At the PBEsol + Landauer transport level, Mn substituting for Ni at the Σ3 (112)[1-10] symmetric tilt grain boundary in CsCl-type NiAl (solute concentration per unit boundary area: 2.49 nm⁻²) (remark: the same calculation in r2SCAN missed its lab check on pure metals' clean boundaries; what a magnetic solute adds depends strongly on the functional; may not be converged) shows a change in specific resistance relative to the clean grain boundary of 0.219 fΩ m², a specific resistance of 0.500 fΩ m², an average reflection probability R of 34.4 % and a Landauer conductance per unit area of 0.6891 ×10¹⁵ S/m². At the r2SCAN + Landauer transport level, the phosphorus-containing Σ = 13 (431)[-111] symmetrical tilt boundary in body-centred cubic Mo (substitutional at Mo site, 0.99 solute atoms/nm²) (remark: this method missed its lab check on pure metals' clean boundaries; may not be converged) shows a change in specific resistance relative to the clean grain boundary of 0.081 fΩ m², a specific resistance of 0.892 fΩ m², an average reflection probability R of 51.4 % and a Landauer conductance per unit area of 0.5765 ×10¹⁵ S/m².